formula, space group, method, volume per atom [Å³ per atom]
rubidium gold iodide (Rb2AuI), R-3m, SevenNet-l3i5 (machine-learned potential), 48.7